amorphous GeSe network, reaction Ge-Se + HCl → Ge-Cl + H-Se of one molecule with one Ge-Se bond, at one 2.4 Å bond picked as typical, with the attacked Ge bonded to 2 Se and 2 Ge, and the leaving Se to 2 Ge at an angle of 96° to the bond, at the transition state by r2SCAN+rVV10 (remark: a learned potential made the glass; other bonds change too; the highest of 2 saddles; the attacked bond doesn't fully break) -> distance from the attacked Ge to the leaving Se 2.64 Å, distance from the attacked Ge to the molecule's Cl 2.82 Å, distance from the molecule's Cl to the transferred H 2.40 Å, distance from the leaving Se to the transferred H 1.48 Å
amorphous GeSe2, reaction Ge-Se + H2S → Ge-SH + H-Se of one molecule with one Ge-Se bond, at one 2.39 Å bond picked as typical, with the attacked Ge bonded to 4 Se, and the leaving Se to 1 Se and 1 Ge at an angle of 102° to the bond, with the molecule beside it, before it reacts by r2SCAN+rVV10 (remark: a learned potential made the glass) -> distance from the attacked Ge to the leaving Se 2.41 Å, distance from the attacked Ge to the molecule's S 4.01 Å, distance from the molecule's S to the transferred H 1.35 Å, distance from the leaving Se to the transferred H 3.02 Å